Computed values

| Formula | Space group | Case | Functional | Remark | Calculated bandgap energy [eV] |
|---|---|---|---|---|---|
| Hf3Mn3Ru4Ir2 | P4/mmm | - | HSEsol | - | 0.00 |
| In3Al5P6As2 | R3m | - | HSE06 hybrid DFT | - | 1.29 |
| Ga2Al3AsSb4 | Cm | -2% uniaxial strain along [010] | HSE06 hybrid DFT | - | 1.10 |
| Nb2Mn3Pd | P63/mmc | - | DFT-LDA | - | 0.00 |
| Li2InGaTe4 | I-42m | - | HSE06 hybrid DFT | - | 1.58 |
| Tl2VSCl5 | I4mm | +1% biaxial strain in the (001) plane | HSE12 | - | 2.41 |
| Ge3In2Te6 | R-3m | at the lattice parameters of Ge3Bi2Te6 | HSE06 hybrid DFT | - | 0.27 |
| Co2LiSi | Fm-3m | - | HSE06 hybrid DFT | - | 0.00 |
| Y2Pt4ZnGa3 | P-4m2 | -1.2% axial strain in the [110] direction | mBEEF | - | 0.00 |
| TaSn2S2Se4 | C2/m | shear strain of +1.5% between the [010] and [100] directions | HSE06+D3(BJ) | - | 0.00 |
| HfSi4C4Sn | Cm | (001) in-plane biaxial strain of +3% | r2SCAN+rVV10 | - | 0.00 |
| ZrTaSnTe6 | Cm | - | HSE06 hybrid DFT | - | 0.00 |
| C2N4O4S3 | C2/c | - | DD-r2SCANH | - | 4.10 |
| TiNi6Si | P4/mmm | - | DFT (PBEsol) | - | 0.00 |
| Sn3Pb3Se5Te | P4mm | - | BLYP | doubtful: the cells may differ in a second way, such as a distortion that only some of them made, so their differences needn't come from the stated change | 0.53 |
| InBPSb | P3m1 | - | HSE06 hybrid DFT | - | 0.86 |
| Hf2TlC | P63/mmc | +1.5% uniaxial strain along [0001] | v2-sregTM | - | 0.00 |
| D019 WCo3 | - | (0001) in-plane biaxial strain of +1.2% | HSEsol | - | 0.00 |
| InAlAsSb | P4/mmm | - | HSE06 hybrid DFT | - | 0.00 |
| TiAuAl | P63/mmc | (10-10) plane strained biaxially by +1.5%, remaining dimensions unchanged | DFT (PBEsol) | - | 0.00 |
| C4H6I2N2Zn | Cmcm | - | r2SCAN+D3(BJ) | - | 4.25 |
| Ge2Bi2Te5 | Cm | +1.6% biaxial strain in the (100) plane, other dimensions held | evGW0@PBEsol | - | 0.46 |
| NaLiTiTeO6 | R3 | - | BEEF-vdW | - | 2.68 |
| Ga2Al4N3P3 | Cm | (100) plane strained biaxially by +2%, remaining dimensions unchanged | HSE06 hybrid DFT | - | 1.05 |